Within LDA, Be2Cd4Se3Te3 in P3m1 is found to have an E_form of -0.28 eV atom⁻¹.
Si4 Ta1 Ti1 in Amm2 was studied in r2SCAN (remark: doubtful: it includes the strain energy of another functional's geometry), where its E_form equals -0.39 eV atom⁻¹.
Within PBEsol, Cu1 La2 O6 V1 in P4/mmm is found to have an E_form of -2.57 eV atom⁻¹.
Within PBE+D3, ordered In2S1.5Te1.5 in Cm is found to have an E_form of -0.51 eV atom⁻¹.
Ni1 Si1 Ti1 in F-43m was studied in WC, where its E_form equals -0.81 eV atom⁻¹.
Within PBEsol, Nb2 O6 Pb1 Sr1 in P4/mmm is found to have an E_form of -2.49 eV atom⁻¹.
LiInAuSn in F-43m was studied in r2SCAN+rVV10 (remark: doubtful: it includes the strain energy of another functional's geometry), where its E_form equals -0.20 eV atom⁻¹.
Within PBE, As2 Ga2 In1 Sb1 in P3m1 is found to have an E_form of -0.23 eV atom⁻¹.
Within PBE, GeSb2P2I2 in R3m is found to have an E_form of 0.09 eV atom⁻¹.
Cr3Co2Si in Fd-3m was studied in PBE, where its E_form equals -0.03 eV atom⁻¹.
Fe1 O7 Rh1 Zn4 in P63/mmc was studied in PBE+U, where its E_form equals -1.61 eV atom⁻¹.
B4 Co1 Fe2 Ni1 in Pm was studied in PBEsol, where its E_form equals -0.44 eV atom⁻¹.
When SrO (NaCl type, Fm-3m) is measured, the formation enthalpy is -3.068 eV/atom (298 K). Within PBE+D3, strontium oxide (SrO) in P63/mmc (from an initial WZ structure) is found to have an E_form of -2.72 eV atom⁻¹.
TaMoS4 in R3m was studied in r2SCAN+rVV10 (remark: doubtful: it includes the strain energy of another functional's geometry), where its E_form equals -1.14 eV atom⁻¹.
Co1 Pd6 Si1 in P4/mmm was studied in PBE (remark: doubtful: it includes the strain energy of another functional's geometry), where its E_form equals -0.12 eV atom⁻¹.
Mg1 Sb2 Si1 in Pna21 was studied in PET-MAD-S 1.6 (machine-learned potential), where its E_form equals -0.10 eV atom⁻¹.